OFR2 predicts that the point defect Se_Cl in KO2Cl (space group Cmcm) (substituted fraction x = 1/8) (remark: doubtful) has a calculated largest gap near EF of 1.571 eV.
DFT-HSE06 gives the indium gallium aluminum antimonide In2Ga2Al3Sb7 (space group Imm2) a calculated largest gap near EF of 1.124 eV and a calculated energy separation between the highest filled and lowest empty states of 1.124 eV.